Simulation summary

At the HSE06, with a core hole level, Ba₈Be₂₄O₃₁ (P6̄, hexagonal) (element: O) shows a spread of O 1s binding energies across sites (HSE06) of 0.98 eV.